crystal & symmetry & theory & result \\
\hline
CPbTi$_{2}$ MAX phase & - & DFT-r2SCAN & surface energy γ of the lowest-energy face in its most stable termination 0.69 J/m²; work function of the most stable termination of the lowest-energy surface 4.74 eV \\
CeN$_{6}$Nb$_{2}$Sr$_{2}$ & I4/mmm & DFT-r2SCAN & surface energy γ of the lowest-energy face in its most stable termination 0.72 J/m² \\
LaNi2Al3 & Cmcm & DFT-r2SCAN & surface energy γ of the lowest-energy face in its most stable termination 1.09 J/m² \\
Ga$_{5}$Mn$_{2}$Sc & I4/mmm & r²SCAN+rVV10 & surface energy γ of the lowest-energy face in its most stable termination 1.36 J/m²; work function of the most stable termination of the lowest-energy surface 4.63 eV \\
AlC$_{3}$Ta$_{4}$ MAX phase & - & DFT-r2SCAN & surface energy γ of the lowest-energy face in its most stable termination 2.17 J/m²; work function of the most stable termination of the lowest-energy surface 3.79 eV \\
indium antimonide & - & r²SCAN+rVV10 & surface energy γ of the lowest-energy face in its most stable termination 0.55 J/m² \\
Al$_{3}$Fe$_{3}$Mn$_{2}$ & Immm & DFT-r2SCAN & surface energy γ of the lowest-energy face in its most stable termination 1.76 J/m² \\
cubic titanium carbide & - & DFT-r2SCAN & surface energy γ of the lowest-energy face in its most stable termination 1.78 J/m²; work function of the most stable termination of the lowest-energy surface 4.61 eV \\
C14 Cr$_{2}$Ta & - & r²SCAN+rVV10 & surface energy γ of the lowest-energy face in its most stable termination 3.30 J/m² \\
PtScSn & P$\bar{6}$2c & DFT-r2SCAN & surface energy γ of the lowest-energy face in its most stable termination 1.10 J/m²; work function of the most stable termination of the lowest-energy surface 4.18 eV \\
CPbZr$_{2}$ MAX phase & - & DFT-PBEsol & surface energy γ of the lowest-energy face in its most stable termination 1.05 J/m²; work function of the most stable termination of the lowest-energy surface 4.76 eV \\
CY$_{5}$ & R$\bar{3}$m & DFT-r2SCAN & surface energy γ of the lowest-energy face in its most stable termination 0.81 J/m²; work function of the most stable termination of the lowest-energy surface 3.55 eV \\